Calculated properties

## α-Ti₂O₃, (112̄0) face
r2SCAN results
workfunction: 3.74 eV
observed: Ti2O3 (R-3c): work function 3.9 eV (single crystal, (10-12) face, UHV cleaved)